First-principles data

r2SCAN predicts that Ir₂B [P2₁/m] has a net magnetization of 0.00 Bohr magnetons per atom. r2SCAN gives HfCo₂Si₂ [Pbcm] a net magnetization of 0.14 Bohr magnetons per atom. r2SCAN gives Cu2MgGeTe4 [I-4] a net magnetization of 0.00 Bohr magnetons per atom. r2SCAN gives Cu₂NiAlS₄ [Pc] a net magnetization of 0.00 Bohr magnetons per atom. r2SCAN gives Zr₂MoAl₃ [P6₃/mmc] a net magnetization of 0.14 Bohr magnetons per atom. r2SCAN+rVV10 predicts that BaLaYSnOS [Cmcm] (remark: the magnetic order is undecided) has a net magnetization of 0.08 Bohr magnetons per atom. r2SCAN+rVV10 predicts that Cu₄TiTe₄ [P4̄3m] has a net magnetization of 0.00 Bohr magnetons per atom. r2SCAN predicts that Tl₂MoO₆ [I4₁/acd] has a net magnetization of 0.00 Bohr magnetons per atom. r2SCAN gives Pt₃Cu₂ [P3m1] a net magnetization of 0.00 Bohr magnetons per atom. r2SCAN gives AlHf₇Ge₁₅O₄₄(AsO₄) [P1] a net magnetization of 0.00 Bohr magnetons per atom. r2SCAN gives PrNiSn₂ [Cmcm] (remark: 4f moments left out) a net magnetization of 0.00 Bohr magnetons per atom. r2SCAN predicts that Pt13Ag13B [R3] has a net magnetization of 0.00 Bohr magnetons per atom. r2SCAN+rVV10 predicts that Na₄TeO₅ [P1̄] has a net magnetization of 0.00 Bohr magnetons per atom. r2SCAN+U predicts that LMP [Imma] has a net magnetization of 0.00 Bohr magnetons per atom. r2SCAN0 gives Ca₇Mg₁₆BeF₄₈ [Pm] a net magnetization of 0.00 Bohr magnetons per atom. r2SCAN+rVV10 predicts that K₂BaGa₄Si₈Te₂₄ [P222] has a net magnetization of 0.00 Bohr magnetons per atom. r2SCAN gives K₃SrCaY₃Mn₄O₁₆ [P2₁] a net magnetization of 0.00 Bohr magnetons per atom. PBEsol gives Rh7AsP3 [I4/mmm] a net magnetization of 0.00 Bohr magnetons per atom. r2SCAN+rVV10 gives Cd₄ZnBe₃S₈ [P1] a net magnetization of 0.00 Bohr magnetons per atom. r2SCAN+rVV10 gives Hg11RuTe4S8 [P1] a net magnetization of 0.00 Bohr magnetons per atom. r2SCAN predicts that Lu₂MgHfAs₄ [I4/mmm] has a net magnetization of 0.00 Bohr magnetons per atom. HSE06 predicts that vanadium monoxide [Pmmn] has a net magnetization of 0.00 Bohr magnetons per atom. r2SCAN predicts that Ni₆GeSi [P4/mmm] has a net magnetization of 0.00 Bohr magnetons per atom. r2SCAN+U+rVV10 predicts that TiVO4(OH) [P21/c] has a net magnetization of 0.00 Bohr magnetons per atom. HSE06 gives RhSn12Ge3O31F [Fmm2] a net magnetization of 0.00 Bohr magnetons per atom. r2SCAN predicts that MgRh₂Sn₂ [P3̄m1] has a net magnetization of 0.00 Bohr magnetons per atom. r2SCAN+rVV10 predicts that Rb2BeSiTe2Se2 [C2/c] has a net magnetization of 0.00 Bohr magnetons per atom. r2SCAN+D4 gives IrTaF₉ [P1̄] (remark: the magnetic order is undecided) a net magnetization of 0.09 Bohr magnetons per atom. r2SCAN+U predicts that Cr2W2O9 [R-3c] has a net magnetization of 0.00 Bohr magnetons per atom. r2SCAN predicts that Ca₂Bi₂O₇ [Pnma] has a net magnetization of 0.00 Bohr magnetons per atom. r2SCAN predicts that Sm2Sc2SnSiO [C2/m] (remark: 4f moments left out) has a net magnetization of 0.23 Bohr magnetons per atom. r2SCAN+rVV10 predicts that CsCu₂TaTe₂S₂ [Ama2] has a net magnetization of 0.00 Bohr magnetons per atom.